First-principles data

Formula & System & Method & Remark & Result \\
\hline
bare monoclinic ZrO2(001) & etch step NF3(g) → F (on 2 Zr) + NF2 (near the surface, with no covalent bond to it) (NF3 breaking its N-F bond), 1.07 nm² cell & transition-state theory on HSE06-D3(BJ)//r2SCAN+rVV10 & not checked against measurements; the surface is metastable, as it has a lower form & base-10 logarithm of the forward rate per unoccupied site in s⁻¹, from the gas at 1 Torr, 25 °C -3.4; base-10 logarithm of the forward rate per unoccupied site in s⁻¹, from the gas at 1 Torr, 250 °C -1.0; base-10 logarithm of the forward rate per unoccupied site in s⁻¹, from the gas at 1 Torr, 600 °C 0.4; log10 k_ads→TS (s⁻¹) at 25 °C, adsorbed state as reactant 4.5; log10 k_ads→TS (s⁻¹) at 250 °C, adsorbed state as reactant 8.0 \\
α-cristobalite SiO2(101) with 2.4 OSi(CH3)3 nm⁻² and 2.4 OH nm⁻² & reaction O-H* + AlMe3 → O-AlMe2* + CH4 (first ligand exchange), 1.63 nm² cell & transition-state theory on rev-vdW-DF2//r2SCAN+rVV10 & r2SCAN+rVV10 missed its lab check on barriers & log10 of the gas-surface reaction rate per available site (s⁻¹) at a reactant partial pressure of 1 Torr and 100 °C 3.5; log10 of the gas-surface reaction rate per available site (s⁻¹) at a reactant partial pressure of 1 Torr and 200 °C 2.4; log10 of the gas-surface reaction rate per available site (s⁻¹) at a reactant partial pressure of 1 Torr and 300 °C 1.8; log10 of the gas-surface reaction rate per available site (s⁻¹) at a reactant partial pressure of 1 Torr and 400 °C 1.4; log10 surface reaction rate constant (s⁻¹, from the adsorbed state, 100 °C) 6.5; log10 surface reaction rate constant (s⁻¹, from the adsorbed state, 200 °C) 7.6 \\